DFT (r2SCAN) run on rhenium (space group P63/mmc, #194), unsupported 1.78-nm-thick nanosheet with (0001) faces, made, 8-layer slab at 300 K, current in the [11-20] direction, from site projections within atomic spheres finished: share of the ballistic conductance (layer 1 from the top) = 15.1 %, share of the ballistic conductance (layer 2 from the top) = 10.1 %, share of the ballistic conductance (layer 3 from the top) = 12.3 %, share of the ballistic conductance (layer 4 from the top) = 12.5 %
harmonic transition-state theory on RPBE//rev-vdW-DF2 run on decomposition of surface-bound CH3CH2I to surface-bound CH3CHI and H on Ru(0001) with 9.8 coadsorbed CO per nm², slab cell with a surface area of 1.02 nm² (remark: further bonds break past the saddle; the reactant is unbound in this method, so this means little) finished: log10 of the forward rate constant in s⁻¹ (200 °C) = -5.0, log10 of the forward rate constant in s⁻¹ (300 °C) = -2.1, log10 of the forward rate constant in s⁻¹ (400 °C) = 0.0
hybrid DFT (HSE06) run on P on Ge's site with added H near the interface of pseudomorphic Si0.5Ge0.5 on Si(001), Si0.5Ge0.5 side of interface 1, d = 3.5 Å (remark: one site in one model; the passivant doesn't stay bonded at the defect; not checked against measurements) finished: passivation reaction energy (negative if exothermic) exchanging atoms with H2 molecules (Fermi level at mid-gap of Si0.5Ge0.5) = 0.97 eV
hybrid DFT (HSE06) run on ordered Mg0.125Zn0.875Se (space group F-43m, #216), P substitutional on Se (PSe), ordered alloy, 16e, local environment 3Zn+1Mg, average bond 2.47 Å (remark: a lower state may be missing; the host's gap may be too narrow; not checked against measurements) finished: transition level above valence band (+1/0) = 0.20 eV, transition level below conduction band (+1/0) = 2.30 eV, transition level above valence band (0/-1) = 0.69 eV, transition level below conduction band (0/-1) = 1.81 eV
DFT-PBEsol run on clean GaN(10-10), band of the Mo-O stretch of O bonded to Mo (one mode per cell) at the reacting site after the step MoO2Cl2 → MoO2Cl* + Cl*, 1.0 nm² per periodic cell (remark: the product may have lower forms) finished: harmonic wavenumber = 1019 cm-1
DFT (r2SCAN) run on In-Ga-O in the amorphous phase (In:Ga at. ratio 2:1), In atom (with a share of the trapped electrons; neighbours O at 2.17, 2.21, 2.26, 2.32 and 2.36 Å; nearest metal In at 2.87 Å; 2.81 Å from the defect) at interstitial H (charge -1; as a hydroxyl; nearest metals Ga at 2.4 Å, In at 2.5 Å, In at 2.7 Å, In at 2.7 Å and In at 2.8 Å) (remark: not checked against measurements; a learned potential made the glass; metals trap two of the electrons, and in HSE06 such forms are almost never as stable as charge +1; without the cell's charged background, about 0.2 eV higher per unit of positive charge; with the core hole its sign may differ) finished: initial-state In 1s binding-energy shift (relative to its element's mean in the defect-free film) = 0.21 eV, initial-state In 1s binding-energy shift (relative to the same atom without the defect) = 0.37 eV
HSE06 on r²SCAN+rVV10 geometries run on polar orthorhombic HfO2 (space group 29) with a cation-site Ti fraction of 12.5%, (111) layer under equibiaxial strain of +2%, one Hf28Ti4O64 special quasi-random cell, domain-wall-free switching through Pbcm with oxygen displaced across the cation layers (remark: not checked against measurements) finished: switching barrier = 192.4 meV per formula unit
rev-vdW-DF2 + harmonic transition-state theory run on fluorine diffusion toward the stepped Ir(211) surface from below, weakest-bound of 7 F adatoms per supercell (9.6 atoms/nm²), from its preferred site 2.15 to 4.3 Å below the surface to its preferred subsurface site in the top 2.15 Å, others still adsorbed (remark: not checked against measurements; the saddle leads to a state with a displaced host atom) finished: log10 of the rate constant in s⁻¹ (200 °C) = 12.1, log10 of the rate constant in s⁻¹ (300 °C) = 12.3, log10 of the rate constant in s⁻¹ (400 °C) = 12.4
LAK on r²SCAN geometries run on In-Ga-O in the amorphous phase (In:Ga at. ratio 1:5), In atom (with a share of the trapped electrons; neighbours O at 2.14, 2.22, 2.23 and 2.31 Å; nearest metal Ga at 2.74 Å; 2.18 Å from the defect) at an O vacancy (charge 0; the missing O was bonded to 1 In and 2 Ga; nearest metals Ga at 1.6 Å, Ga at 2.1 Å, In at 2.2 Å, Ga at 3.0 Å and Ga at 3.3 Å) (remark: such values missed their lab check, which had only other elements; a learned potential made the glass) finished: quadrupole coupling C_Q of ¹¹⁵In = -312 MHz, field-gradient asymmetry η = 0.26
HSE06 on r²SCAN geometries run on In-Zn-O in the amorphous phase (In:Zn at. ratio 2:1), O atom (bonded to 2 In and 2 Zn at 2.07 to 2.32 Å), no defects, quench #4 (remark: such values missed their lab check; a learned potential made the glass) finished: quadrupole coupling C_Q of ¹⁷O = -2.41 MHz
ωB97M-V/SMD//B3LYP-D4 run on the intermediate in the aqueous oxidation of the Si-As bond of SiF3-AsH2 (a cluster model of arsenic-doped silicon) by HO2⁻, 3 further explicit waters, etchant at 1 mol/L, multistep oxidation; at this point: adduct finished: Si-As Wiberg bond order (bond to the leaving group) = 0.86, intrinsic atomic orbital charge on the central Si = 1.71 e, intrinsic atomic orbital charge on the leaving As = -0.16 e, Si-O Wiberg bond order (new bond) = 0.55
DD-r²SCAN run on 4H-silicon carbide (space group P63mc, #186), pair made of a C-on-Si antisite and a Mg substitutional on Si (CSi–MgSi), kk configuration on Si sites, total magnetic moment 1 μ_B for q = -1 and 0 μ_B for q = -2 finished: transition level above valence band (-1/-2) = 1.70 eV, transition level below conduction band (-1/-2) = 1.80 eV